Computed values

CuZn(110) on Ca-ended CaSnO3(010) (orthorhombic perovskite structure)
functional: r²SCAN+rVV10
remark: this method failed a lab check: a work of adhesion's change between two substrates
interface separation energy: 0.85 J/m2
adhesion work (no more than twice the surface energy of the metal): 0.85 J/m2
contact angle: 118 °